First-principles data

crystal, symmetry, method, heat of formation [eV atom⁻¹], lab value
Mg3AgAu, No. 12, r²SCAN, -0.35, -
RbKCdH4, No. 63, r²SCAN, -0.22, -
BaCaCuO3, No. 12, r²SCAN, -2.28, -
MgAlNpO6, P-31c, r²SCAN, -2.80, -
SrPb3I2Br6, C2/m, r²SCAN+rVV10, -1.26, -
Fe(BC4N4)2·2H2O, No. 122, r²SCAN+rVV10, -0.08, -
Y6Ga2O, No. 14, r²SCAN, -1.03, -
Y3IrAg2, No. 65, r²SCAN, -0.54, -
Ca3(SeO4)(TeO3)2, P21, r²SCAN, -2.02, -
LaAl3, P63/mmc, r²SCAN, -0.43, -
Hf2ZnGe, No. 11, r²SCAN, -0.55, -
CaAg4Zn8, I4/mmm, r²SCAN, -0.09, -
MgHfNiPt, F-43m, r²SCAN, -0.72, -
Cs4PuF7, No. 12, r²SCAN, -3.26, -
Ni3Pd2Pt3, Pmmm, r²SCAN, -0.04, -
K2Hg3F8, No. 12, r²SCAN, -2.01, -
Ra2ZnPoO6, No. 225, r²SCAN, -1.91, -
α-Na2NpO4, -, r²SCAN+U, -2.63, "formation enthalpy -1763.8 kJ/mol (α, 298.15 K)"
AgBi, P21/m, r²SCAN+rVV10, 0.12, -
PuMn2, No. 166, r²SCAN, -0.12, -
Eu(BH4)2, Fdd2, r²SCAN, -0.41, -
Sc3RhGaAl2Si2, No. 38, r²SCAN, -0.88, -
Sr2PdAg3Sn4, No. 115, r²SCAN, -0.44, -
HgVSbI6, No. 149, r²SCAN+U+rVV10, -0.38, -